1. Al₂Pt₂Lu (P4/nmm, #129), -2% uniaxial deformation along [110]: DFT (PBEsol) electronic DOS in a window of about ±0.2 eV centered on the Fermi energy 0.455 states/eV per atom, strain energy 3.609 meV atom⁻¹, axial stress under uniaxial loading (tensile positive) -3.457 GPa
2. Au₃Ni₃Mo₂ (Pmmn, #59), constrained to the Mo₂Pd₃Au₃ lattice: r2SCAN meta-GGA average nearest-neighbor distance ⟨dNN⟩ 2.640 Å, mean bond length between the Ni site and its 12 nearest neighbours 2.724 Å